10H-ZnS, (0001) biaxial strain, ε = -2.4% by r²SCAN+D3(BJ)-ATM → strain-induced change in total energy 11.89 meV per atom, average in-plane stress (tensile positive) -4.207 GPa
RhCu (space group P4/nmm) by MN12-SX → theoretical E_gap 0.00 eV